First-principles data

Calculations on Ba3SrTaNbO9 [P3m1] (+1% biaxial strain in the (0001) plane) with GW (G0W0@HSE06) yield a theoretical band-gap energy of 5.26 eV.

Calculations on La2Rh4FeSb3 [P-4m2, no. 115] with PBEsol+DMFT yield a theoretical band-gap energy of 0.00 eV.

With HISS, we obtain for Hf3SiO [Cmcm, no. 63] a theoretical band-gap energy of 0.00 eV.

Calculations on RbMgLiTe2 [I-4m2, no. 119] with AM05 yield a theoretical band-gap energy of 2.27 eV.